We ran ωB97M-V//r2SCAN+rVV10 on the reaction [C2H3O2]* + CoCp(CO)2 → [C2H3O2]Co(C5H5)(CO)* + CO (CoCp(CO)2 = dicarbonyl(cyclopentadienyl)cobalt) at a full inhibitor layer of acetic acid (bound by AcOH + OH* → C2H3O2* + H2O; 3.4 per nm²) on amorphous SiO2 surface bearing 4.1 OH groups per nm² (cell footprint 1.45 nm²) (remark: not checked against measurements; an unconfirmed saddle; its electronic state is in doubt; one patch of a glass that a learned potential made; the slab has a lower form) and found that its ETS − E(separated reactants) is 0.98 eV and its activation barrier relative to the adsorbed state is 1.70 eV.
When the reaction HfCl4 → HfCl3* + Cl* at a full inhibitor layer of (dimethylamino)trimethylsilane (bound by SiMe3(NMe2) → SiC5H14N* + ½ H2; 1.9 per nm²) on clean (110) surface of copper (cell footprint 1.08 nm²) is calculated with r2SCAN+rVV10 (remark: not checked against measurements; from a constrained structure, not a true saddle; the inhibitors move aside, over an unknown barrier), the ETS − E(separated reactants) is -0.53 eV, the activation barrier relative to the adsorbed state is 0.66 eV and the ΔE‡ shift of the TS level by the inhibitor (inhibited − uninhibited, best site on each) is 1.40 eV.
We ran r2SCAN+rVV10 on the reaction [C4H9S]* + WOCl4 → Cl* + [C4H9S]WOCl3 at a full inhibitor layer of butanethiol (bound by BuSH → C4H9S* + ½ H2; 5.6 per nm²) on TiN(100) (clean surface) (cell footprint 1.78 nm²) (remark: not checked against measurements; from a constrained structure, not a true saddle; the reference layer relaxed to a lower form; the top may be a constrained point on the way into the layer) and found that its ETS − E(separated reactants) is 1.08 eV.
We ran r2SCAN+rVV10 on the reaction Ru(EtCp)2 → C14H17Ru* + H* (by C-H scission; Ru(EtCp)2 = bis(ethylcyclopentadienyl)ruthenium) at a full inhibitor layer of benzenethiol (bound by PhSH → C6H5S* + ½ H2; 1.9 per nm²), less one molecule per cell, on clean (0001) surface of ruthenium (cell footprint 1.57 nm²) (remark: not checked against measurements; an unconfirmed saddle; the inhibitors move aside, over an unknown barrier) and found that its ETS − E(separated reactants) is -1.52 eV, its activation barrier relative to the adsorbed state is 0.69 eV and its ΔE‡ shift of the TS level by the inhibitor (inhibited − uninhibited, best site on each) is 0.77 eV.
When the reaction O-H* + HfCp(NMe2)3 → O-Hf(C5H5)(NMe2)2* + HNMe2 (HfCp(NMe2)3 = (cyclopentadienyl)tris(dimethylamido)hafnium) at a full inhibitor layer of 1,2,4-triazole (bound by triazole + OH* → C2H2N3* + H2O; 4.2 per nm²) on amorphous HfO2 with 6.7 OH per nm² (1.19 nm² cell) is calculated with HSE06-D3(BJ)//r2SCAN+rVV10 (remark: not checked against measurements; a surface atom is drawn up, over an unknown barrier; from a constrained structure, not a true saddle; one patch of a glass that a learned potential made), the ETS − E(separated reactants) is 1.62 eV, the activation barrier relative to the adsorbed state is 2.58 eV and the ΔE‡ shift of the TS level by the inhibitor (inhibited − uninhibited, best site on each) is 3.37 eV.
We ran RPBE//r2SCAN+rVV10 on the reaction Ru(acac)3 → C15H20O6Ru* + H* (by C-H scission; Ru(acac)3 = tris(acetylacetonato)ruthenium) on clean (110) surface of tungsten (cell footprint 1.48 nm²) (remark: r2SCAN+rVV10 missed its lab check on barriers; a lower path may exist; crowded by its periodic images) and found that its ETS − E(separated reactants) is -0.70 eV.